| Formula | Symmetry | System | Theory | Result | experiment |
|---|---|---|---|---|---|
| Ca2GaTaO6 | P21/c, No. 14 | at 600 K | DFT (r2SCAN) | lattice thermal conductivity κ_L in the a direction 3.2 W/(m K); lattice contribution to the b-axis thermal conductivity 3.0 W/(m K); lattice thermal conductivity along [001] 3.2 W/(m K) | - |
| Hg3S2F2 | I213, No. 199 | - | DFT (r2SCAN) | energy above the hull (EAH) 0.0 meV/atom; cohesive energy E_c 2.19 eV per atom; D_calc 8.53 g/cc; spin-orbit-corrected formation energy per atom -0.899 eV per atom | density 8.68 g/cm³ (cubic, calculated from lattice parameter, X-ray density) |